Relaxed structures from a DFT study of Al(CH3)3 adsorbed on Al/Ni-terminated NiAl(110) precovered with 1.2 dmap per nm²

They can include metastable forms and reference structures, such as a clean host or a free molecule. Learned potentials proposed many of the starting structures, and made any amorphous part.

A slab (Al57C13H33N2Ni56O2), relaxed in rev-vdW-DF2 with the first 56 atoms held:
163
Lattice="14.112 0 0 -4.704 11.6418 0 0 0 27.5" pbc="T T F"
Ni 0 0 6
Ni 7.056 0 6
Al 4.704 0.832 6
Al 11.76 0.832 6
Ni 2.352 1.663 6
Ni 9.408 1.663 6
Al 0 2.495 6
Al 7.056 2.495 6
Ni 4.704 3.326 6
Ni 11.76 3.326 6
Al 2.352 4.158 6
Al 9.408 4.158 6
Ni 0 4.989 6
Ni 7.056 4.989 6
Al -2.352 5.821 6
Al 4.704 5.821 6
Ni 2.352 6.652 6
Ni 9.408 6.652 6
Al 0 7.484 6
Al 7.056 7.484 6
Ni -2.352 8.316 6
Ni 4.704 8.316 6
Al 2.352 9.147 6
Al 9.408 9.147 6
Ni 0 9.979 6
Ni 7.056 9.979 6
Al -2.352 10.81 6
Al 4.704 10.81 6
Ni 3.528 0 8.037
Ni 10.584 0 8.037
Al 1.176 0.832 8.037
Al 8.232 0.832 8.037
Ni 5.88 1.663 8.037
Ni 12.936 1.663 8.037
Al 3.528 2.495 8.037
Al 10.584 2.495 8.037
Ni 1.176 3.326 8.037
Ni 8.232 3.326 8.037
Al -1.176 4.158 8.037
Al 5.88 4.158 8.037
Ni 3.528 4.989 8.037
Ni 10.584 4.989 8.037
Al 1.176 5.821 8.037
Al 8.232 5.821 8.037
Ni -1.176 6.652 8.037
Ni 5.88 6.652 8.037
Al 3.528 7.484 8.037
Al 10.584 7.484 8.037
Ni 1.176 8.316 8.037
Ni 8.232 8.316 8.037
Al -1.176 9.147 8.037
Al 5.88 9.147 8.037
Ni -3.528 9.979 8.037
Ni 3.528 9.979 8.037
Al 1.176 10.81 8.037
Al 8.232 10.81 8.037
Ni 2.365 1.678 10.037
Ni 4.69 3.316 10.036
Ni 11.777 3.339 10.026
Ni 0.016 5.006 10.044
Ni 7.043 4.979 10.022
Ni 2.329 6.635 10.035
Ni -0.002 9.979 10.025
Ni 7.082 0.003 10.091
Al 4.713 0.821 10.055
Al 11.763 0.864 10.053
Ni 9.384 1.639 10.083
Al 0.023 2.518 10.069
Al 7.053 2.492 10.057
Al 2.35 4.158 10.059
Al 9.409 4.158 10.052
Al -2.349 5.822 10.057
Al 4.679 5.797 10.067
Ni 9.432 6.678 10.088
Al -0.011 7.494 10.054
Al 7.057 7.456 10.052
Ni -2.38 8.312 10.087
Ni 4.692 8.314 10.07
Al 2.337 9.138 10.051
Al 9.404 9.158 10.08
Al -2.335 10.82 10.053
Al 4.705 10.799 10.08
Ni -4.692 11.639 10.074
Ni 7.054 9.981 10.162
Ni 3.54 0.016 11.997
Ni 10.603 0.103 11.969
Ni 5.884 1.658 11.973
Ni 12.983 1.729 11.988
Ni 8.228 3.319 11.973
Ni 1.23 3.379 12.037
Ni 3.471 4.918 12.046
Ni 10.591 4.997 11.975
Ni 5.841 6.591 11.977
Ni -1.173 6.652 11.969
Ni 8.219 8.213 11.98
Ni 1.164 8.295 11.983
Ni -3.415 9.995 11.972
Ni 3.415 9.961 11.976
Al 1.214 0.881 12.139
Al 10.611 2.536 12.136
Al 8.206 5.779 12.133
Al 3.49 7.417 12.122
Al 5.884 9.003 12.146
Al 8.222 10.959 12.15
Al 3.556 2.467 12.181
Al 5.882 4.132 12.169
Al -1.173 4.181 12.184
Al 1.159 5.842 12.246
Al -1.14 9.151 12.17
Al 1.138 10.8 12.165
Al 8.203 0.879 12.412
Al 10.618 7.436 12.415
O 8.863 9.778 13.39
O 5.16 10.127 13.398
Al 2.463 4.421 14.579
N 8.336 0.697 14.67
N 10.467 7.605 14.673
H 2.858 10.386 14.72
H 6.215 0.702 14.84
H 10.414 1.155 14.777
H -2.165 6.101 14.839
H 8.428 6.996 14.789
H -3.004 9.605 14.764
C 8.97 9.682 14.816
C 4.987 10.167 14.82
H 6.975 2.311 14.853
H 9.317 2.547 14.916
H 9.625 5.685 14.894
H 1.505 6.963 14.928
H -1.529 7.762 14.852
H 0.686 2.497 15.008
H 4.82 5.616 14.975
H 0.181 5.778 15.044
H 2.332 1.821 15.11
H 4.978 3.852 15.129
H 4.005 8.238 15.065
H 5.78 8.167 15.13
H 0.391 0.02 15.202
C 7.078 1.276 15.206
C 9.461 1.496 15.205
C 1.258 5.928 15.214
C 9.407 6.718 15.202
C -2.347 7.12 15.206
C 10.282 8.996 15.174
H 8.112 9.077 15.167
H 5.867 10.688 15.241
C 3.713 10.934 15.156
H 8.025 11.605 15.154
C 1.717 2.712 15.327
C 4.309 4.707 15.325
C 4.904 8.767 15.419
C 8.922 11.055 15.475
H 7.096 1.255 16.311
H 9.494 1.419 16.308
H 1.425 5.841 16.308
H 9.378 6.775 16.306
H -2.367 7.125 16.311
H 10.378 8.98 16.279
H 3.594 10.94 16.258
H 1.71 2.848 16.427
H 4.18 4.78 16.424
H 4.864 8.82 16.518
H 8.897 10.954 16.571

A slab (Al57C13H33N2Ni56O2), relaxed in rev-vdW-DF2 with the first 56 atoms held:
163
Lattice="14.112 0 0 -4.704 11.6418 0 0 0 27.5" pbc="T T F"
Ni 0 0 6
Ni 7.056 0 6
Al 4.704 0.832 6
Al 11.76 0.832 6
Ni 2.352 1.663 6
Ni 9.408 1.663 6
Al 0 2.495 6
Al 7.056 2.495 6
Ni 4.704 3.326 6
Ni 11.76 3.326 6
Al 2.352 4.158 6
Al 9.408 4.158 6
Ni 0 4.989 6
Ni 7.056 4.989 6
Al -2.352 5.821 6
Al 4.704 5.821 6
Ni 2.352 6.652 6
Ni 9.408 6.652 6
Al 0 7.484 6
Al 7.056 7.484 6
Ni -2.352 8.316 6
Ni 4.704 8.316 6
Al 2.352 9.147 6
Al 9.408 9.147 6
Ni 0 9.979 6
Ni 7.056 9.979 6
Al -2.352 10.81 6
Al 4.704 10.81 6
Ni 3.528 0 8.037
Ni 10.584 0 8.037
Al 1.176 0.832 8.037
Al 8.232 0.832 8.037
Ni 5.88 1.663 8.037
Ni 12.936 1.663 8.037
Al 3.528 2.495 8.037
Al 10.584 2.495 8.037
Ni 1.176 3.326 8.037
Ni 8.232 3.326 8.037
Al -1.176 4.158 8.037
Al 5.88 4.158 8.037
Ni 3.528 4.989 8.037
Ni 10.584 4.989 8.037
Al 1.176 5.821 8.037
Al 8.232 5.821 8.037
Ni -1.176 6.652 8.037
Ni 5.88 6.652 8.037
Al 3.528 7.484 8.037
Al 10.584 7.484 8.037
Ni 1.176 8.316 8.037
Ni 8.232 8.316 8.037
Al -1.176 9.147 8.037
Al 5.88 9.147 8.037
Ni -3.528 9.979 8.037
Ni 3.528 9.979 8.037
Al 1.176 10.81 8.037
Al 8.232 10.81 8.037
Al 7.06 2.501 10.046
Ni 11.769 3.286 10.012
Al 9.407 4.157 10.031
Ni 7.08 4.997 10.039
Al 11.762 5.802 10.049
Ni -2.351 8.315 10.031
Ni 4.708 8.336 10.015
Al 2.349 9.143 10.046
Ni 0 9.98 10.049
Al -2.349 10.817 10.029
Ni 2.367 11.638 10.042
Ni 9.386 11.641 10.016
Al 4.722 0.816 10.061
Al 11.727 0.797 10.121
Ni 2.359 1.681 10.102
Ni 9.418 1.652 10.052
Al -0.01 2.486 10.062
Ni 4.683 3.325 10.081
Al 2.352 4.156 10.089
Ni 0.029 4.991 10.088
Al 4.722 5.837 10.051
Ni 2.346 6.633 10.094
Ni 9.394 6.638 10.135
Al 0.006 7.483 10.06
Al 7.061 7.478 10.059
Al 9.403 9.127 10.069
Ni 7.053 9.978 10.061
Al 4.739 10.831 10.133
Ni 10.552 4.949 11.935
Ni -3.474 9.979 11.937
Ni 12.914 1.632 12.032
Ni 5.915 1.665 11.988
Ni 1.061 3.32 11.995
Ni 8.278 3.341 11.968
Ni 3.585 5.09 11.972
Ni -1.17 6.644 11.966
Ni 5.954 6.63 11.993
Ni 1.177 8.325 11.982
Ni 8.144 8.352 11.995
Ni 3.48 9.96 11.969
Ni -1.195 11.606 11.976
Al 1.142 0.788 12.137
Al 8.215 0.849 12.126
Al 10.589 2.532 12.129
Al -1.223 4.15 12.147
Al 5.928 4.155 12.101
Al 3.568 7.511 12.138
Al 8.27 10.792 12.127
Al 3.616 2.383 12.18
Al 10.635 7.471 12.17
Al -1.159 9.127 12.189
Al 5.85 9.12 12.152
Al 1.166 10.819 12.207
Ni 10.59 0.047 12.426
Al 1.16 5.875 12.393
Al 8.225 5.745 12.703
O 2.784 3.5 13.371
O 9.322 7.197 13.526
Al 12.055 0.934 14.288
H 4.736 10.624 14.403
C 5.318 11.554 14.465
N 1.283 5.709 14.68
H 9.335 0.712 14.783
C 2.714 3.592 14.799
H 0.584 3.732 14.774
H -0.83 5.598 14.84
H 3.332 6.266 14.79
H -0.158 7.249 14.836
H 6.985 3.503 14.87
N 7.892 5.415 14.948
H 5.792 5.557 14.912
H 2.172 7.609 14.905
H -3.333 9.018 14.948
H 11.066 3.321 14.956
H 8.758 3.485 14.968
C 9.318 7.423 14.962
H 8.448 10.273 15.02
H 1.863 1.623 15.141
H 3.6 4.166 15.134
H 6.612 7.113 15.076
H 3.644 1.664 15.151
C 1.43 4.315 15.179
C -0.004 6.225 15.204
C 2.363 6.57 15.209
H -2.647 7.391 15.232
H 8.479 8.108 15.174
C 7.854 3.989 15.334
C 8.523 11.324 15.342
H 5.99 11.355 15.331
H -4.523 11.599 15.278
C 2.739 2.214 15.449
C 11.659 2.528 15.439
H 9.944 5.417 15.375
C 6.641 6.063 15.393
C 10.61 8.05 15.444
C 9.069 6.057 15.575
H 12.618 2.985 15.744
H 1.345 4.329 16.284
H 0.01 6.216 16.311
H 2.395 6.508 16.314
H 11.138 2.216 16.363
H 7.79 3.893 16.434
H 8.23 11.369 16.408
H 2.73 2.307 16.546
H 6.545 5.997 16.494
H 10.555 8.227 16.53
H 8.932 6.132 16.672

A slab (Al57C13H33N2Ni56O2), relaxed in rev-vdW-DF2 with the first 56 atoms held:
163
Lattice="14.112 0 0 -4.704 11.6418 0 0 0 27.5" pbc="T T F"
Ni 0 0 6
Ni 7.056 0 6
Al 4.704 0.832 6
Al 11.76 0.832 6
Ni 2.352 1.663 6
Ni 9.408 1.663 6
Al 0 2.495 6
Al 7.056 2.495 6
Ni 4.704 3.326 6
Ni 11.76 3.326 6
Al 2.352 4.158 6
Al 9.408 4.158 6
Ni 0 4.989 6
Ni 7.056 4.989 6
Al -2.352 5.821 6
Al 4.704 5.821 6
Ni 2.352 6.652 6
Ni 9.408 6.652 6
Al 0 7.484 6
Al 7.056 7.484 6
Ni -2.352 8.316 6
Ni 4.704 8.316 6
Al 2.352 9.147 6
Al 9.408 9.147 6
Ni 0 9.979 6
Ni 7.056 9.979 6
Al -2.352 10.81 6
Al 4.704 10.81 6
Ni 3.528 0 8.037
Ni 10.584 0 8.037
Al 1.176 0.832 8.037
Al 8.232 0.832 8.037
Ni 5.88 1.663 8.037
Ni 12.936 1.663 8.037
Al 3.528 2.495 8.037
Al 10.584 2.495 8.037
Ni 1.176 3.326 8.037
Ni 8.232 3.326 8.037
Al -1.176 4.158 8.037
Al 5.88 4.158 8.037
Ni 3.528 4.989 8.037
Ni 10.584 4.989 8.037
Al 1.176 5.821 8.037
Al 8.232 5.821 8.037
Ni -1.176 6.652 8.037
Ni 5.88 6.652 8.037
Al 3.528 7.484 8.037
Al 10.584 7.484 8.037
Ni 1.176 8.316 8.037
Ni 8.232 8.316 8.037
Al -1.176 9.147 8.037
Al 5.88 9.147 8.037
Ni -3.528 9.979 8.037
Ni 3.528 9.979 8.037
Al 1.176 10.81 8.037
Al 8.232 10.81 8.037
Ni 2.366 1.668 10.048
Ni 9.387 1.683 10.023
Al 0.009 2.495 10.043
Ni 7.04 4.976 10.017
Ni 2.353 6.651 10.017
Ni -2.337 8.327 10.015
Al 4.697 10.811 10.041
Ni -4.686 11.628 10.023
Ni 2.34 11.636 10.046
Al 4.706 0.831 10.061
Al 11.758 0.832 10.062
Al 7.021 2.475 10.062
Ni 4.697 3.32 10.059
Ni 11.777 3.337 10.136
Al 2.35 4.162 10.057
Al 9.419 4.163 10.083
Ni -0.02 4.973 10.062
Al -2.349 5.821 10.073
Al 4.703 5.821 10.062
Ni 9.411 6.651 10.076
Al 0.001 7.48 10.053
Al 7.054 7.483 10.075
Ni 4.724 8.329 10.057
Al 2.36 9.143 10.054
Al 9.397 9.145 10.092
Ni 0.014 9.981 10.065
Ni 7.037 9.967 10.14
Al -2.323 10.825 10.051
Ni 12.992 1.687 11.944
Ni 8.169 3.293 11.937
Ni -3.452 10.026 11.949
Ni 5.812 11.631 11.945
Ni 3.571 0.02 12.014
Ni 1.165 3.318 11.976
Ni 3.523 4.983 11.989
Ni 10.562 5.106 12.008
Ni -1.148 6.619 11.984
Ni 5.853 6.689 11.992
Ni 8.239 8.21 12.014
Ni 1.181 8.318 11.972
Ni 3.548 9.988 11.973
Ni 5.809 1.615 12.057
Al 1.197 5.827 12.122
Al 3.509 7.481 12.123
Al 1.188 0.835 12.185
Al 8.21 0.833 12.182
Al 10.565 2.43 12.172
Al 3.51 2.51 12.205
Al 5.864 4.168 12.188
Al 8.173 5.789 12.151
Al 10.634 7.528 12.153
Al -1.165 9.125 12.183
Al 1.2 10.788 12.218
Al 8.252 10.887 12.158
Al -1.105 4.165 12.661
Al 5.813 9.144 12.668
O 11.213 3.663 13.482
O 7.58 9.715 13.494
Al 5.034 0.823 14.591
H 8.833 3.575 14.846
H 1.394 9.931 14.838
C 10.995 3.736 14.919
N -0.719 4.315 14.874
H 1.246 5.095 14.86
H 9.449 5.248 14.913
H -0.053 6.326 14.917
H 4.877 6.955 14.932
H 3.505 8.101 14.872
N 5.417 9.003 14.891
C 7.782 9.715 14.931
H 9.93 10.012 14.868
H 13.214 2.193 14.969
H 0.759 2.815 14.997
H 9.427 8.309 14.98
H 3.849 10.411 14.953
H 5.464 11.133 14.981
H 2.427 0.907 15.096
H 7.556 1.501 15.081
H 3.089 2.564 15.131
H 6.532 2.952 15.119
H -2.27 5.695 15.123
H -0.363 9.947 15.083
H 7.041 7.721 15.195
C 0.555 10.543 15.21
H 11.137 2.711 15.306
C 9.607 4.222 15.281
C 0.262 5.34 15.286
C 4.501 7.919 15.302
C 9.195 9.33 15.322
H 7.573 10.745 15.276
C 3.31 1.508 15.367
C 6.56 1.879 15.365
C -0.259 2.995 15.363
C 12.075 4.665 15.443
C 4.863 10.294 15.359
C 6.75 8.746 15.481
H 0.72 10.683 16.298
H 9.485 4.21 16.376
H 0.346 5.363 16.389
H 4.413 7.892 16.404
H 9.304 9.376 16.417
H 3.436 1.445 16.466
H 6.461 1.778 16.465
H -0.262 2.976 16.47
H 12.108 4.636 16.549
H 4.827 10.318 16.464
H 6.704 8.807 16.585

A slab (Al57C13H33N2Ni56O2), relaxed in rev-vdW-DF2 with the first 56 atoms held:
163
Lattice="14.112 0 0 -4.704 11.6418 0 0 0 27.5" pbc="T T F"
Ni 0 0 6
Ni 7.056 0 6
Al 4.704 0.832 6
Al 11.76 0.832 6
Ni 2.352 1.663 6
Ni 9.408 1.663 6
Al 0 2.495 6
Al 7.056 2.495 6
Ni 4.704 3.326 6
Ni 11.76 3.326 6
Al 2.352 4.158 6
Al 9.408 4.158 6
Ni 0 4.989 6
Ni 7.056 4.989 6
Al -2.352 5.821 6
Al 4.704 5.821 6
Ni 2.352 6.652 6
Ni 9.408 6.652 6
Al 0 7.484 6
Al 7.056 7.484 6
Ni -2.352 8.316 6
Ni 4.704 8.316 6
Al 2.352 9.147 6
Al 9.408 9.147 6
Ni 0 9.979 6
Ni 7.056 9.979 6
Al -2.352 10.81 6
Al 4.704 10.81 6
Ni 3.528 0 8.037
Ni 10.584 0 8.037
Al 1.176 0.832 8.037
Al 8.232 0.832 8.037
Ni 5.88 1.663 8.037
Ni 12.936 1.663 8.037
Al 3.528 2.495 8.037
Al 10.584 2.495 8.037
Ni 1.176 3.326 8.037
Ni 8.232 3.326 8.037
Al -1.176 4.158 8.037
Al 5.88 4.158 8.037
Ni 3.528 4.989 8.037
Ni 10.584 4.989 8.037
Al 1.176 5.821 8.037
Al 8.232 5.821 8.037
Ni -1.176 6.652 8.037
Ni 5.88 6.652 8.037
Al 3.528 7.484 8.037
Al 10.584 7.484 8.037
Ni 1.176 8.316 8.037
Ni 8.232 8.316 8.037
Al -1.176 9.147 8.037
Al 5.88 9.147 8.037
Ni -3.528 9.979 8.037
Ni 3.528 9.979 8.037
Al 1.176 10.81 8.037
Al 8.232 10.81 8.037
Ni 7.066 0.015 10.03
Ni 2.348 1.663 10.031
Ni 9.406 1.655 10.049
Ni 11.756 3.313 10.013
Al -2.352 5.819 10.043
Al 4.699 5.828 10.031
Ni 9.405 6.644 10.029
Ni 4.707 8.341 10.025
Ni 7.05 9.973 10.043
Ni 9.4 11.632 10.039
Al 4.71 0.836 10.056
Al 11.75 0.819 10.082
Al -0.003 2.486 10.052
Al 7.059 2.506 10.072
Ni 4.728 3.343 10.052
Al 2.367 4.145 10.056
Al 9.39 4.152 10.076
Ni 0.014 5.005 10.105
Ni 7.038 4.977 10.146
Ni 2.328 6.657 10.083
Al -0.001 7.486 10.091
Al 7.055 7.482 10.059
Ni -2.33 8.32 10.101
Al 9.411 9.139 10.051
Al 2.363 9.169 10.058
Ni -0.016 9.963 10.089
Al -2.355 10.811 10.064
Al 4.707 10.818 10.06
Ni 5.832 6.644 11.931
Ni 3.525 0.012 11.974
Ni 12.959 1.636 11.98
Ni 5.886 1.722 11.99
Ni 8.249 3.236 12.013
Ni 1.169 3.296 11.978
Ni 3.599 5 11.976
Ni 10.611 4.977 11.953
Ni -1.287 6.641 11.991
Ni 8.226 8.331 11.982
Ni 1.231 8.432 11.976
Ni -3.545 9.979 11.973
Ni 3.569 10.002 12.006
Ni 5.829 11.587 12.047
Al 3.521 2.497 12.123
Al 10.607 2.46 12.146
Al -1.199 4.094 12.139
Al 3.56 7.504 12.148
Al 1.191 10.867 12.132
Al 1.185 0.817 12.188
Al 8.223 0.82 12.21
Al 1.282 5.714 12.183
Al 8.244 5.882 12.179
Al 10.541 7.473 12.166
Al 5.896 9.123 12.222
Al 8.22 10.805 12.175
Al -1.21 9.204 12.398
Al 5.833 4.154 12.726
O 0.397 6.803 13.367
O 7.568 4.75 13.537
Al 5.241 11.024 14.617
N -1.105 9.025 14.662
C 0.302 6.888 14.796
H -1.829 7.056 14.757
H -3.224 8.957 14.834
H 0.957 9.532 14.777
H -2.522 10.591 14.828
H 7.671 0.821 14.946
H 3.538 3.069 14.893
N 5.429 4.014 14.933
H 9.933 5.029 14.874
H 3.854 5.414 14.934
H -0.17 10.903 14.877
H 4.936 1.958 14.971
H 9.414 3.331 15.017
C 7.785 4.758 14.975
H 6.493 8.626 14.96
H 12.4 0.279 15.072
H 11.277 1.644 15.065
H -0.595 4.932 15.126
H 1.183 4.936 15.142
H 5.462 6.144 15.055
H 1.192 7.445 15.147
H 4.719 8.457 15.099
C -0.976 7.629 15.164
C -2.381 9.564 15.193
C -0.005 9.862 15.19
C 11.378 0.584 15.349
H 7.066 2.763 15.293
C 4.533 2.912 15.337
C 9.199 4.359 15.348
H 7.586 5.791 15.314
C 5.569 9.137 15.278
H 2.72 10.745 15.29
C 4.848 5.298 15.389
C 0.291 5.506 15.44
C 3.449 11.567 15.369
C 6.759 3.792 15.54
H -1.064 7.649 16.268
H -2.36 9.555 16.299
H 0.024 9.809 16.294
H 8.323 0.123 16.446
H 4.436 2.883 16.438
H 9.325 4.412 16.441
H 5.649 9.288 16.374
H 11.292 0.519 16.453
H 4.767 5.309 16.492
H 0.283 5.595 16.537
H 6.703 3.883 16.642

A slab (Al57C13H33N2Ni56O2), relaxed in rev-vdW-DF2 with the first 56 atoms held:
163
Lattice="14.112 0 0 -4.704 11.6418 0 0 0 30" pbc="T T F"
Ni 0 0 6
Ni 7.056 0 6
Al 4.704 0.832 6
Al 11.76 0.832 6
Ni 2.352 1.663 6
Ni 9.408 1.663 6
Al 0 2.495 6
Al 7.056 2.495 6
Ni 4.704 3.326 6
Ni 11.76 3.326 6
Al 2.352 4.158 6
Al 9.408 4.158 6
Ni 0 4.989 6
Ni 7.056 4.989 6
Al -2.352 5.821 6
Al 4.704 5.821 6
Ni 2.352 6.652 6
Ni 9.408 6.652 6
Al 0 7.484 6
Al 7.056 7.484 6
Ni -2.352 8.316 6
Ni 4.704 8.316 6
Al 2.352 9.147 6
Al 9.408 9.147 6
Ni 0 9.979 6
Ni 7.056 9.979 6
Al -2.352 10.81 6
Al 4.704 10.81 6
Ni 3.528 0 8.037
Ni 10.584 0 8.037
Al 1.176 0.832 8.037
Al 8.232 0.832 8.037
Ni 5.88 1.663 8.037
Ni 12.936 1.663 8.037
Al 3.528 2.495 8.037
Al 10.584 2.495 8.037
Ni 1.176 3.326 8.037
Ni 8.232 3.326 8.037
Al -1.176 4.158 8.037
Al 5.88 4.158 8.037
Ni 3.528 4.989 8.037
Ni 10.584 4.989 8.037
Al 1.176 5.821 8.037
Al 8.232 5.821 8.037
Ni -1.176 6.652 8.037
Ni 5.88 6.652 8.037
Al 3.528 7.484 8.037
Al 10.584 7.484 8.037
Ni 1.176 8.316 8.037
Ni 8.232 8.316 8.037
Al -1.176 9.147 8.037
Al 5.88 9.147 8.037
Ni -3.528 9.979 8.037
Ni 3.528 9.979 8.037
Al 1.176 10.81 8.037
Al 8.232 10.81 8.037
Ni 7.07 0.01 10.028
Ni 2.365 1.678 10.027
Ni 9.399 1.651 10.034
Ni 4.712 3.339 10.035
Ni 11.747 3.313 10.027
Ni 7.04 4.979 10.027
Ni 4.703 8.316 10.025
Al 4.72 0.85 10.056
Al 11.755 0.827 10.063
Al 0 2.495 10.054
Al 7.056 2.495 10.066
Al 9.391 4.14 10.055
Al 2.357 4.164 10.063
Ni 0.025 5.013 10.084
Al 4.696 5.828 10.058
Al 11.758 5.79 10.052
Ni 2.327 6.652 10.089
Ni 9.393 6.654 10.076
Al -0.002 7.494 10.082
Al 7.035 7.473 10.058
Al 9.409 9.138 10.081
Al 2.371 9.159 10.058
Ni 0.014 9.977 10.078
Ni 7.08 9.98 10.089
Al -2.35 10.842 10.053
Al 4.711 10.803 10.058
Ni 9.383 11.618 10.085
Ni -2.351 8.317 10.158
Ni 3.575 0.063 11.99
Ni 5.887 1.695 12.003
Ni 12.93 1.658 11.979
Ni 1.182 3.333 11.98
Ni 8.224 3.296 12.003
Ni 10.537 4.927 11.988
Ni 3.536 4.993 11.981
Ni -1.2 6.547 11.974
Ni 5.862 6.624 12.004
Ni 1.288 8.336 11.98
Ni 8.116 8.298 11.98
Ni 3.544 10.007 12.004
Ni -3.505 10.086 11.975
Ni 5.87 11.64 11.98
Al 1.202 0.873 12.133
Al -1.202 4.118 12.134
Al 8.186 5.761 12.142
Al 10.593 7.342 12.138
Al -1.185 9.288 12.148
Al 1.221 10.872 12.143
Al 8.236 0.834 12.197
Al 3.528 2.521 12.187
Al 10.583 2.47 12.186
Al 5.876 4.158 12.199
Al 3.563 7.496 12.164
Al 5.842 9.136 12.163
Al 1.209 5.775 12.398
Al 8.196 10.86 12.397
O -0.476 8.157 13.405
O 9.879 8.489 13.377
N 1.071 5.955 14.681
H 1.806 7.92 14.746
H 7.618 8.706 14.748
N 8.333 10.678 14.675
H 11.611 0.592 14.845
H -0.995 5.455 14.792
H 3.189 6.003 14.841
C -0.325 8.104 14.825
C 9.75 8.545 14.802
H 6.216 10.597 14.844
H -3.72 11.202 14.795
H -0.157 0.919 14.896
H 0.13 4.085 14.908
H 2.471 4.377 14.857
H 8.835 6.593 15.089
H 10.611 6.577 15.116
H 0.626 10.043 15.087
C -0.034 5.129 15.212
C 2.343 5.408 15.212
C 0.957 7.355 15.172
H -1.204 7.567 15.232
H -3.483 9.096 15.187
C 8.465 9.279 15.165
H -1.149 10.088 15.156
C 7.054 11.208 15.206
C 9.425 11.521 15.207
C 9.724 7.152 15.421
C -0.265 9.499 15.44
H -0.063 5.192 16.316
H 2.328 5.431 16.317
H 1.064 7.346 16.276
H 8.37 9.286 16.269
H 7.074 11.193 16.312
H 9.449 11.463 16.312
H 9.711 7.224 16.52
H -0.224 9.429 16.538
H -2.795 9.869 17.333
H -2.386 8.263 17.992
C -2.83 9.241 18.237
H 10.213 9.057 18.45
H 2.276 0.934 19.058
Al -1.982 10.118 19.778
C 2.589 0.424 19.981
H 3.545 0.867 20.305
H -0.027 8.765 20.735
H 1.854 0.686 20.761
C -1.033 9.028 21.106
H -1.547 8.073 21.296
H -0.893 9.537 22.071
